| compound | space group | functional | result |
|---|---|---|---|
| Ti10Ga3Sb3 | P-62m | DFT-r2SCAN | ⟨q_Bader⟩(Ti) 1.02 e; ⟨q_Bader⟩(Ga) -1.61 e; ⟨q_Bader⟩(Sb) -1.79 e |
| NaB3S5 | P1 | DFT-r2SCAN | ⟨q_Bader⟩(Na) 0.89 e; ⟨q_Bader⟩(B) 1.71 e; ⟨q_Bader⟩(S) -1.21 e |
| Zn2CoBr6 | Ibam | r2SCAN+U+rVV10 | ⟨q_Bader⟩(Zn) 1.03 e; ⟨q_Bader⟩(Co) 1.10 e; ⟨q_Bader⟩(Br) -0.53 e |
| NiZn6 | Cmcm | DFT-r2SCAN | ⟨q_Bader⟩(Ni) -0.53 e; ⟨q_Bader⟩(Zn) 0.09 e |
| SrMnS2 | P2_1/c | DFT-r2SCAN | ⟨q_Bader⟩(Sr) 1.56 e; ⟨q_Bader⟩(Mn) 1.16 e; ⟨q_Bader⟩(S) -1.36 e |
| La3GdO | Pm-3m | r2SCAN+rVV10 | ⟨q_Bader⟩(La) 0.53 e; ⟨q_Bader⟩(Gd) -0.12 e; ⟨q_Bader⟩(O) -1.46 e |
| SrRhGa3 | P63/mmc | DFT-r2SCAN | ⟨q_Bader⟩(Sr) 1.30 e; ⟨q_Bader⟩(Rh) -0.83 e; ⟨q_Bader⟩(Ga) -0.16 e |
| CuAu2F6 | C2/c | DFT-r2SCAN | ⟨q_Bader⟩(Cu) 1.46 e; ⟨q_Bader⟩(Au) 1.12 e; ⟨q_Bader⟩(F) -0.62 e |
| Ca5Ag2Ge | I4/mcm | DFT-r2SCAN | ⟨q_Bader⟩(Ca) 1.28 e; ⟨q_Bader⟩(Ag) -1.85 e; ⟨q_Bader⟩(Ge) -2.72 e |
| La6AuAl2 | P-62m | DFT-r2SCAN | ⟨q_Bader⟩(La) 0.80 e; ⟨q_Bader⟩(Au) -1.89 e; ⟨q_Bader⟩(Al) -1.45 e |
| MgZn3S4 | Pm | DFT-r2SCAN | ⟨q_Bader⟩(Mg) 1.67 e; ⟨q_Bader⟩(Zn) 0.97 e; ⟨q_Bader⟩(S) -1.15 e |
| Zn4Ga2Al3 | P3m1 | DFT-r2SCAN | ⟨q_Bader⟩(Zn) -0.14 e; ⟨q_Bader⟩(Ga) -0.17 e; ⟨q_Bader⟩(Al) 0.31 e |
| Ca8MgCu2 | C2/m | DFT-r2SCAN | ⟨q_Bader⟩(Ca) 1.08 e; ⟨q_Bader⟩(Mg) -2.59 e; ⟨q_Bader⟩(Cu) -3.02 e |
| Sr2(PO4)Cl | Pbcm | DFT-r2SCAN | ⟨q_Bader⟩(Sr) 1.67 e; ⟨q_Bader⟩(P) 3.86 e; ⟨q_Bader⟩(O) -1.59 e; ⟨q_Bader⟩(Cl) -0.82 e |
| NiCrSbO6 | P42nm | r2SCAN+U | ⟨q_Bader⟩(Ni) 1.44 e; ⟨q_Bader⟩(Cr) 2.21 e; ⟨q_Bader⟩(Sb) 3.09 e; ⟨q_Bader⟩(O) -1.12 e |
| C15H16N2O6 | P2_1 | r2SCAN+rVV10 | ⟨q_Bader⟩(C) 0.45 e; ⟨q_Bader⟩(H) 0.11 e; ⟨q_Bader⟩(O) -1.09 e; ⟨q_Bader⟩(N) -0.99 e |